DFT results

GaIn3O6 [Cm], +2.4% biaxial strain in the (001) plane
functional: PET-OMAD-S (machine-learned potential)
strain energy per atom: 5.502 meV atom⁻¹
mean in-plane normal stress in the tension-positive convention: 2.683 GPa

alpha-NaVO3, +2% (001) biaxial strain
functional: PBE
strain energy per atom: 1.270 meV atom⁻¹
mean in-plane normal stress in the tension-positive convention: 0.883 GPa

YO [F-43m], -1% (110) biaxial strain
functional: PBEsol
average DOS within approximately ±0.2 eV of the Fermi level: 0.747 states/eV per atom
avg. Fermi velocity vF: 3.992 10⁵ m/s
strain energy per atom: 2.265 meV atom⁻¹
mean in-plane normal stress in the tension-positive convention: -1.957 GPa

HfZrSe4 [C2/m], sheared by +2.25% between the [010] and [001] axes
functional: PBE0@PBE
remark: doubtful: the step to a band edge, which was taken from another method's bands, may not hold here
calculated smallest direct gap: 1.512 eV

Ni
functional: PBE
remark: doubtful
D_calc: 8.948 g/cm³
measured: density = 8.9 g/cm³ (fibre)

La2WMoN6 [Pmm2], +2.4% uniaxial strain parallel to [010]
functional: r²SCAN+rVV10
volume: 13 Å³/atom

Ta4CN [P31m], -1% biaxial strain in the (0001) plane
functional: SevenNet-0 (machine-learned potential)
volume: 14 Å³/atom

InGaAlN3 [P3m1]
functional: PET-OMat-S (machine-learned potential)
K0: 193 GPa